Simulation summary

Formula & Space group & Case & Method & Remark & Result \\
\hline
RuS (ruthenium monosulfide) & - & neutral vacant sulfur site in a sheet, supercell of 36 atoms & r2SCAN meta-GGA & - & distance between the outermost atomic planes 2.481 angstrom; avg. 1NN radial relaxation around the defect (+ outward, − inward) -0.016 angstrom; greatest distance moved by any host atom 0.055 angstrom \\
Ga3InSSe3 & - & neutral vacant selenium site (next to 3 Ga) in a sheet, supercell of 48 atoms & HSE06 hybrid DFT & - & distance between the outermost atomic planes 5.231 angstrom; avg. 1NN radial relaxation around the defect (+ outward, − inward) -0.132 angstrom; greatest distance moved by any host atom 0.511 angstrom \\
CrInS3 & - & neutral vacant indium site in a sheet, supercell of 20 atoms & r2SCAN meta-GGA & doubtful & distance between the outermost atomic planes 6.015 angstrom; avg. 1NN radial relaxation around the defect (+ outward, − inward) -0.275 angstrom; greatest distance moved by any host atom 0.515 angstrom \\
Na2PdCl6 (disodium hexachloropalladate) & - & neutral vacant sodium site in a sheet, supercell of 36 atoms & r2SCAN meta-GGA & - & distance between the outermost atomic planes 2.806 angstrom; avg. 1NN radial relaxation around the defect (+ outward, − inward) -0.041 angstrom; greatest distance moved by any host atom 0.206 angstrom \\
V3S2 & - & Ti substituting for V (13-fold site) in a sheet, 16.7% Ti & r2SCAN meta-GGA & - & distance between the outermost atomic planes 4.918 angstrom; ⟨dNN⟩ (dopant site, 13-fold coordination) 2.756 angstrom; areal strain based on area per atom 2.045 % \\
GeP (germanium monophosphide) & - & neutral germanium on the phosphorus site in a sheet, supercell of 48 atoms & r2SCAN meta-GGA & - & distance between the outermost atomic planes 4.750 angstrom; avg. 1NN radial relaxation around the defect (+ outward, − inward) 0.006 angstrom; greatest distance moved by any host atom 0.100 angstrom \\
HfSe6TiV & - & neutral vacant selenium site (next to 2 Hf and 1 Ti) in a sheet, supercell of 27 atoms & r2SCAN meta-GGA & - & distance between the outermost atomic planes 3.221 angstrom; avg. 1NN radial relaxation around the defect (+ outward, − inward) 0.299 angstrom; greatest distance moved by any host atom 0.355 angstrom \\
Mo2SeTe3 & - & neutral Te vacancy (site 2 of 3) in a sheet, 36-atom cell & DFT (PBEsol) & - & distance between the outermost atomic planes 3.928 angstrom; avg. 1NN radial relaxation around the defect (+ outward, − inward) 0.066 angstrom; greatest distance moved by any host atom 0.152 angstrom \\
Ga2In2S3Se & - & substitutional germanium impurity at the gallium site (next to 1 In and 3 S) in a sheet, Ge doping level: 25% & r2SCAN meta-GGA & - & distance between the outermost atomic planes 4.995 angstrom; ⟨dNN⟩ (dopant site, 4-fold coordination) 2.506 angstrom; areal strain based on area per atom 2.060 % \\
AlCl6Co & - & neutral vacant aluminum site in a sheet, supercell of 32 atoms & r2SCAN meta-GGA & doubtful: the run may have ended in a false, metastable or unconverged electronic or spin state & distance between the outermost atomic planes 2.741 angstrom; avg. 1NN radial relaxation around the defect (+ outward, − inward) 0.052 angstrom; greatest distance moved by any host atom 0.137 angstrom \\
Hf2Te6Ti & - & neutral titanium on the tellurium site (next to 3 Hf) in a sheet, supercell of 27 atoms & r2SCAN meta-GGA & - & distance between the outermost atomic planes 3.641 angstrom; avg. 1NN radial relaxation around the defect (+ outward, − inward) 0.249 angstrom; greatest distance moved by any host atom 0.443 angstrom \\
H2S2SeTh2 & R-3m & ultrathin sheet, 1-layer slab & r2SCAN+D3(BJ) & - & distance between the outermost atomic planes 7.279 angstrom; cell length a 4.018 angstrom \\
HfSSe & - & neutral vacant hafnium site (next to 2 S and 4 Se) in a sheet, supercell of 36 atoms & r2SCAN meta-GGA & - & distance between the outermost atomic planes 3.873 angstrom; avg. 1NN radial relaxation around the defect (+ outward, − inward) -0.266 angstrom; greatest distance moved by any host atom 0.753 angstrom \\
Hf4STe9Zr & - & neutral vacant tellurium site (site 4 of 9) in a sheet, supercell of 30 atoms & DFT (PBEsol) & - & distance between the outermost atomic planes 4.143 angstrom; avg. 1NN radial relaxation around the defect (+ outward, − inward) 0.392 angstrom; greatest distance moved by any host atom 0.432 angstrom \\
BrPoRh & - & neutral vacant rhodium site in a sheet, supercell of 36 atoms & HSE06 hybrid DFT & - & distance between the outermost atomic planes 3.073 angstrom; avg. 1NN radial relaxation around the defect (+ outward, − inward) 0.064 angstrom; greatest distance moved by any host atom 0.261 angstrom \\
SiBiTe3 & - & neutral Si vacancy in a sheet, 30-atom cell & r2SCAN meta-GGA & - & distance between the outermost atomic planes 3.986 angstrom; avg. 1NN radial relaxation around the defect (+ outward, − inward) -0.534 angstrom; greatest distance moved by any host atom 1.117 angstrom \\
Cu2CrS4 & - & neutral Cr vacancy in a sheet, 28-atom cell & DFT (PBEsol) & - & distance between the outermost atomic planes 2.938 angstrom; avg. 1NN radial relaxation around the defect (+ outward, − inward) -0.427 angstrom; greatest distance moved by any host atom 0.707 angstrom \\
Mo2Se6W & - & neutral molybdenum on the selenium site (next to 2 Mo and 1 W) in a sheet, supercell of 27 atoms & DFT (PBEsol) & - & distance between the outermost atomic planes 3.625 angstrom; avg. 1NN radial relaxation around the defect (+ outward, − inward) -0.017 angstrom; greatest distance moved by any host atom 0.127 angstrom \\
Sb2SSeTe & - & neutral S vacancy (site 1 of 2) in a sheet, 20-atom cell & DFT (PBEsol) & - & distance between the outermost atomic planes 6.896 angstrom; avg. 1NN radial relaxation around the defect (+ outward, − inward) -0.129 angstrom; greatest distance moved by any host atom 0.215 angstrom \\
I6Mg2Mn & - & neutral vacant iodine site in a sheet, supercell of 36 atoms & r2SCAN meta-GGA & - & distance between the outermost atomic planes 3.479 angstrom; avg. 1NN radial relaxation around the defect (+ outward, − inward) 0.363 angstrom; greatest distance moved by any host atom 0.367 angstrom \\
SrS2O6 (strontium dithionate) & - & substitutional chlorine impurity at the sulfur site in a sheet, Cl doping level: 25% & HSE06 hybrid DFT & - & distance between the outermost atomic planes 4.037 angstrom; ⟨dNN⟩ (dopant site, 3-fold coordination) 1.474 angstrom; areal strain based on area per atom -4.508 % \\
Cl7Nb3Te & - & neutral vacant chlorine site (site 3 of 3) in a sheet, supercell of 33 atoms & r2SCAN meta-GGA & - & distance between the outermost atomic planes 3.811 angstrom; avg. 1NN radial relaxation around the defect (+ outward, − inward) 0.061 angstrom; greatest distance moved by any host atom 0.107 angstrom \\
WO2F2 & - & sheet & DFT (PBEsol) & - & distance between the outermost atomic planes 3.533 angstrom \\
Bi2SSe2 & - & neutral vacant selenium site (6-fold site) in a sheet, supercell of 35 atoms & HSE06 hybrid DFT & - & distance between the outermost atomic planes 6.909 angstrom; avg. 1NN radial relaxation around the defect (+ outward, − inward) -0.084 angstrom; greatest distance moved by any host atom 0.265 angstrom \\